rSCAN gives the (10-10) surface of 2H-AlP (16.7 Å thin film) a VBM depth below vacuum of 6.01 eV.